DFT results

| Crystal | Symmetry | Method | Conduction-band effective mass [m₀] |
|---|---|---|---|
| AlHg2CuS4 | I-4 | HSE06 with spin-orbit coupling where it matters, over all directions | 0.17 |